formula & space group & case & method & remark & result \\
\hline
AgCl & Pm-3m & - & PBE+D2 & doubtful: it includes the strain energy of another functional's geometry & energy relative to the Cmcm structure 65.82 meV/atom \\
Ag$_{14}$Co$_{2}$O$_{9}$ & No. 147 & - & r²SCAN & - & largest spin moment on one atom 2.730 μB \\
Cr2CN & P4/mmm & - & PBE & not the ground state & energy of formation -0.12 eV per atom \\
Y2CoTiO6 & Fm-3m & - & r²SCAN & - & density of states at the Fermi level 0.235 states/eV per atom; spin polarisation near the Fermi level 84.60 %; largest spin moment on one atom 0.804 μB \\
Ni2In2Bi & P3m1 & - & PBE & - & calculated band gap 0.00 eV \\
Cs2SnI6 & Fm-3m & -0.5% biaxial strain in the (110) plane & r2SCAN+D3(BJ)-ATM & - & energy relative to the unstrained cell 0.183 meV/atom; mean in-plane stress, positive in tension -0.130 GPa \\
rock-salt HfC & Fm-3m & - & RPBE & without LO-TO splitting & top optical phonon 417 cm⁻¹ \\
HfZrO$_{4}$ & No. 59 & applied [100]–[001] shear of +4.5% & PBEsol & - & energy relative to the unstrained cell 1.994 meV/atom; shear stress 1.270 GPa \\